Calculated properties

With MS-PBEl, we obtain for Sn₂FeSrBa₂O₉ (P3m1) (remark: doubtful: it includes the strain energy of another functional's geometry) an alloy formation enthalpy from the P3̄m1 parent compounds Sr₃FeSn₂O₉ and Ba₃FeSn₂O₉ of -1.685 meV per atom. Calculations on BaSr2FeSn2O9 (P-3m1) with MACE-MPA-0 (machine-learned potential) (remark: doubtful: the cell and its end members may not have kept one structure) yield an alloy formation enthalpy from the P3̄m1 parent compounds Sr₃FeSn₂O₉ and Ba₃FeSn₂O₉ of 2.507 meV per atom.